Calculated properties

According to DFT-PBEsol, orthorhombic SnPbZrTiO₆ [Imm2] (-2.4% equibiaxial strain in (001)) (remark: doubtful: the cell isn't fully relaxed) has a hole mass (harmonic mean over directions) of 0.540 m_e, an energy relative to the unstrained cell of 5.974 meV/atom and a mean in-plane stress, positive in tension of -2.406 GPa.